Calculated properties

* α-cristobalite SiO2(101) with 4.9 single silanols per nm², band of the C-H stretch of CH bonded to two C and Hf (4 modes per cell) at the reacting site after the step O-H* + Hf(MeCp)2Me(OMe) → O-Hf(MeCp)Me(OMe)* + MeCpH, 1.6 nm² cell: PBEsol (remark: not checked against measurements; the product may have lower forms; rough, from few k-points) IR intensity per cell summed over both in-plane directions 15 km/mol